Within r2SCAN+rVV10, the reaction SiMe3(NMe2) → SiMe3* + NMe2* (SiMe3(NMe2) = (dimethylamino)trimethylsilane) on amorphous Al2O3 with 7.2 OH/nm² (1.11 nm² supercell) (remark: one patch of a glass that a learned potential made; the slab has a lower form) is found to have a dTS(Si–O) of the bond formed in the reaction of 1.87 Å, a dTS(N–Al) of the bond formed in the reaction of 1.87 Å, a Si–N separation at the saddle point for the bond that breaks of 2.71 Å and a minimum possible magnitude of the transition state's imaginary frequency of 122 cm-1.

The etch step (*N)2SiF2 + H2O(g) → (*N)SiF2(OH) + *NH (H2O breaking the Si-N back bond; once the site has reacted with 1 HF) on Si3N4 (amorphous, surface NH2: 4.3 nm⁻², surface NH: 4.3 nm⁻²) (site: Si, initial bonds: F 1.59 Å, F 1.61 Å, N 1.73 Å, N 1.75 Å, bond broken: 1.73 Å, cell area: 1.16 nm²) was studied in r2SCAN+rVV10 (remark: one patch of a glass that a learned potential made; one site of one small amorphous model; the surface is metastable, as it has a lower form), where its Si-O distance at the transition state (a bond that the reaction forms) equals 1.95 Å, its N-H distance at the transition state (a bond that the reaction forms) equals 1.33 Å, its oxygen–hydrogen separation in the transition state for the bond that breaks equals 1.16 Å, its silicon–nitrogen separation in the transition state for the bond that breaks equals 2.10 Å and its lower-bound value of the transition structure's imaginary frequency equals 714 cm-1.

The etch step (*Si)2(*SiH)Si(OCH3) + H2O(g) → (*Si)2Si(OCH3)(OH) + *SiH2 (H2O breaking the Si-Si dimer bond) on (100) silicon with a 2×1 dimer reconstruction and every dimer atom singly H-terminated (1.18 nm² surface cell) was studied in r2SCAN+rVV10, where its Si-O distance at the transition state (a bond that the reaction forms) equals 1.94 Å, its Si-H distance at the transition state (a bond that the reaction forms) equals 2.19 Å, its oxygen–hydrogen separation in the transition state for the bond that breaks equals 1.01 Å, its TS bond distance of the Si–Si bond cleaved in the reaction equals 3.13 Å and its lower-bound value of the transition structure's imaginary frequency equals 227 cm-1.

The reaction O-H* + SiMe3Cl + NMe3 → O-SiMe3* + NMe3·HCl (first ligand exchange) on α-cristobalite SiO2(101) with 4.9 single Si-OH groups per nm² (1.63 nm² surface cell) was studied in r2SCAN+rVV10 (remark: the relay never takes the proton), where its transition-state interatomic distance of the Si–O bond made in the reaction equals 2.02 Å, its R(O-H) in the transition-state geometry, bond broken equals 0.99 Å, its R(Si-Cl) in the transition-state geometry, bond broken equals 2.64 Å and its lower bound on the imaginary mode frequency at the first-order saddle point equals 155 cm-1.